(001)-oriented polar orthorhombic Hf0.5Zr0.5O2 (space group Pca2_1) between short-circuited oxygen-terminated IrO2(100) electrodes, 8 cation planes thick, ordered alloy, rutile IrO2 strained to fit the film, abrupt single-domain model, polarization counted from cubic fluorite, with 1/2 O removed for each outermost cation at its top interface, polarized away from the top interface | LDA on r2SCAN+rVV10 geometries (remark: not checked against measurements; the reference film became distorted at an interface) | change in conduction band offset at the top electrode relative to the stoichiometric interface -1.07 eV
short-circuited Rh/o-Hf0.5Zr0.5O2/Rh heterostructure (polar Pca2_1 phase, all layers (111)-oriented), 6 cation planes thick, ordered alloy, fcc Rh strained to fit the film, abrupt single-domain model, polarization counted from cubic fluorite, with 1/2 F added for each outermost cation at its top interface, polarized away from the top interface | RPBE on r2SCAN+rVV10 geometries (remark: not checked against measurements) | change in conduction band offset at the top electrode relative to the stoichiometric interface 0.04 eV
a shorted capacitor of polar (Pca21) ZrO2 (001) between W(110) electrodes, 8 cation planes thick, bcc W strained to fit the film, abrupt single-domain model, polarization counted from cubic fluorite, with 1/2 O removed and 1/2 F added for each outermost cation at its top interface, polarized away from the top interface | r2SCAN+rVV10 (remark: not checked against measurements) | change in conduction band offset at the top electrode relative to the stoichiometric interface -0.18 eV
a shorted capacitor of polar (Pca21) Hf0.5Zr0.5O2 (001) between Ti-ended TiN(111) electrodes, 8 cation planes thick, ordered alloy, rock-salt TiN strained to fit the film, abrupt single-domain model, polarization counted from cubic fluorite, with 1/2 O added for each outermost cation at its top interface, polarized away from the top interface | r2SCAN+rVV10 (remark: not checked against measurements; the film became distorted at an interface; the reference film became distorted at an interface) | change in conduction band offset at the top electrode relative to the stoichiometric interface -0.17 eV
polar o-phase (Pca21) Hf0.5Zr0.5O2 (001) layer between two grounded Si-terminated CoSi2 (001) contacts, 8 cation planes thick, ordered alloy, fluorite-type CoSi2 strained to fit the film, abrupt single-domain model, polarization counted from cubic fluorite, with 1/2 H added for each outermost cation at its top interface, polarized toward the top interface | RPBE on r2SCAN+rVV10 geometries (remark: not checked against measurements; the electrode is strained by up to 5.1%) | change in conduction band offset at the top electrode relative to the stoichiometric interface -0.48 eV
orthorhombic (Pca2_1) Hf0.5Zr0.5O2(001) ferroelectric capacitor with W(110) electrodes at zero bias, 8 cation planes thick, ordered alloy, bcc W strained to fit the film, abrupt single-domain model, polarization counted from cubic fluorite, with Hf in place of all the outermost cations at its top interface, polarized away from the top interface | RPBE on r2SCAN+rVV10 geometries (remark: not checked against measurements) | change in conduction band offset at the top electrode relative to the stoichiometric interface -0.07 eV
orthorhombic (Pca2_1) HfO2(001) ferroelectric capacitor with W(110) electrodes at zero bias, 8 cation planes thick, bcc W strained to fit the film, abrupt single-domain model, polarization counted from cubic fluorite, with 1/2 O added for each outermost cation at its top interface, polarized toward the top interface | TASK on r2SCAN+rVV10 geometries (remark: not checked against measurements) | change in conduction band offset at the top electrode relative to the stoichiometric interface -0.23 eV